First-principles data

- gas-phase dissociative electron attachment e⁻ + SiMe3I → SiMe3⁻ + I: CCSD(T)//ωB97X-D3(BJ) (remark: not checked against measurements) thermochemical threshold energy at 0 K 2.56 eV
- gas-phase reaction W((CH3)3CN)2(N(CH3)2)2 → WH((CH3)3CN)2(N(CH3)2) + CH3NCH2: RPBE//PBE0-D3(BJ) (remark: the same calculation in ωB97M-V missed its lab check on main-group barriers) activation enthalpy at 298 K (one step) 206.1 kJ/mol
- SiIN(CH3)2 bound to the silicon-terminated (10-11) face of hexagonal-phase MoSi2: optB88-vdW//rev-vdW-DF2 (remark: the same calculation in rev-vdW-DF2 missed its lab check) formation energy (against CH4(g), NH3(g), SiH4(g), HI(g) and H2(g)) -0.88 eV
- MeCpH adsorbed on Pt(111), MeCpH: 1-methylcyclopentadiene: r2SCAN+rVV10//rev-vdW-DF2 (remark: the same calculation in rev-vdW-DF2 missed its lab check on binding energies) harmonic free energy of adsorption at 10 Pa (200 °C) -1.41 eV, harmonic free energy of adsorption at 10 Pa (300 °C) -1.11 eV, harmonic free energy of adsorption at 10 Pa (400 °C) -0.80 eV
- 4H-SiC [P63mc], Cr on Si's site, 4H polytype, charge -1, spin 3/2, on the quasi-cubic site of Si, about Cs symmetry, nucleus: Si with 4 C at 1.85 to 1.89 Å, 3.08 Å from the atom with the most spin, mean of 4 alike: HSE (remark: the isotropic part lacks core polarization) principal ²⁹Si hyperfine value (smallest in size) -14.3 MHz, principal ²⁹Si hyperfine value (middle in size) -14.7 MHz, principal ²⁹Si hyperfine value (largest in size) -16.9 MHz
- a-InGaZnO4 at a low density of 4.75 g/cm³, Zn atom (bonded to 4 O at 1.91 to 2.32 Å), defect-free, quenched sample 3: r2SCAN with semicore states (remark: such values missed their lab check; a learned potential made the glass) quadrupole coupling C_Q of ⁶⁷Zn 35.9 MHz
- a-Al2O3 (7.2 OH/nm²), reaction Mo(cht)(CO)3 → Mo(cht)(CO)2* + CO (Mo(cht)(CO)3 = tricarbonyl(cycloheptatriene)molybdenum) at a full inhibitor layer of acetic acid (bound by AcOH + OH* → C2H3O2* + H2O; 5.4 per nm²), less one molecule per cell,, 1.11 nm² cell, gas at 10 Pa: transition-state theory on optB88-vdW//r2SCAN+rVV10 (remark: not checked against measurements; a spectator ligand has slipped on or left its metal; one patch of a glass that a learned potential made; the reference layer relaxed to a lower form; the slab has a lower form; with estimated vibrations) log10 of the net rate per site in s⁻¹, ignoring competing reactions (150 °C) -22.5, log10 of the net rate per site in s⁻¹, ignoring competing reactions (250 °C) -18.6, log10 of the net rate per site in s⁻¹, ignoring competing reactions (350 °C) -16.0
- the gas-phase reaction Ru(C2H5)Cp(CO)2 + cyclo[CH2SiH2CH2SiH2] → Ru(CH2SiH2CH2SiH2CH2CH3)Cp(CO)2, second reactant: a molecular model of a carbosilane ring of two Si; surface modeled: a low-k organosilicate: ωB97X-D3(BJ) transition-state entropy at 298 K and 1 bar (relative to the separated reactants, singlet path, step 2 of 2) -194.8 J/(mol K), zero-point contribution to the transition-state enthalpy (relative to the separated reactants, singlet path, step 2 of 2) 3.8 kJ/mol
- magnesium oxide [Fm-3m], nickel–vacancy pair moving on the magnesium sublattice, path: the lowest for long-range travel, charge -2: r²SCAN (remark: a rival form or path lies close; the supercell may bias an open shell's anisotropy; not checked against measurements) lowest principal value of the saddle's elastic dipole less the ground state's orientation average (positive if it expands the crystal) 0.9 eV, middle principal value of the saddle's elastic dipole less the ground state's orientation average (positive if it expands the crystal) 1.1 eV, highest principal value of the saddle's elastic dipole less the ground state's orientation average (positive if it expands the crystal) 14.3 eV
- diamond cubic silicon [Fd-3m], technetium interstitial defect, charge -1, spin 1, about Td symmetry, nucleus: Si with 4 Si at 2.31 to 2.38 Å and 1 Tc at 2.46 Å, 2.46 Å from the atom with the most spin, mean of 4 alike: HSE (remark: sensitive to the k-mesh; the isotropic part lacks core polarization) isotropic ²⁹Si hyperfine coupling a -5.69 MHz, axial ²⁹Si hyperfine coupling b (A∥ = a + 2b) 4.38 MHz
- isolated slab with 6 metal-atom layers built from bulk ferroelectric Pca21 Hf0.5Zr0.5O2 in the (001) orientation, polar axis c, Hf and Zr in alternate planes, with 3 H2O taken up on each face per 26 Å² cell, faces named by its polarization as cut: LDA on r2SCAN+rVV10 geometries (remark: not checked against measurements; the film left that phase as it relaxed, and what it became depends on the search; some molecules are loosely bound and turn easily; sensitive to the arrangement of H) vacuum level at the polarization's positive face minus that at its negative face 0.30 eV
- Al(CH3CH(CH2)CH3)F* decomposition to Al(CH3CH(CH2)CH3)* + F* on the aluminum-terminated (100) surface of RuAl: harmonic transition-state theory on RPBE//rev-vdW-DF2 log10 of the forward rate constant in s⁻¹ (200 °C) 4.3, log10 of the forward rate constant in s⁻¹ (300 °C) 5.9, log10 of the forward rate constant in s⁻¹ (400 °C) 7.0, log10 of the backward rate constant in s⁻¹ (300 °C, per site at unit coverages) 10.0
- layered hexagonal (held flat) GaN with Zn on 12.5% of the cation sites and Zr on 12.5% of the cation sites, stress-free, one quasi-random Ga36Zn6Zr6N48 cell: r2SCAN+rVV10 effective coordination number of N 3.6, mean bond length of N 1.975 Å
- clean Ru(0001), surface Ru atom (bonded to 9 Ru, and to O of the adsorbate; 0.1 Å above the adsorbate-free surface's top heavy atom; one of 3 alike) beside reacted N2O (split into N2 (on Ru) and O (on Ru)), coverage 0.99 per nm²: r2SCAN ΔSCF on r2SCAN+rVV10 geometries (remark: other products may be lower) core-level Ru 3d5/2 binding energy (from the Fermi level, calibrated to one measured line) 279.98 eV, core-level Ru 3d5/2 binding-energy shift (relative to the substrate's own line) -0.02 eV, initial-state part of the Ru 3d5/2 shift (relative to the substrate's own line) 0.06 eV, final-state (screening) part of the Ru 3d5/2 shift (relative to the substrate's own line) -0.08 eV
- NHN* → N2* + H* on Rh(211): r2SCAN+rVV10//rev-vdW-DF2 (remark: not checked against measurements; the slab's lower magnetic state isn't used) reaction energy (each species adsorbed separately) -0.55 eV
- interstitial O at the coincidence interface of tetragonal MoSi2(110) with Ti(0001), one solute atom per 0.71 nm², matched at 4:9 surface cells, rotated by 0.1°, Ti strained by 2.8% and 2.5%: r²SCAN (remark: not checked against measurements; an idealized interface, with no sites tried inside the Ti) segregation energy from an interstitial site in bulk MoSi2 (negative if bound) (most stable site) -6.00 eV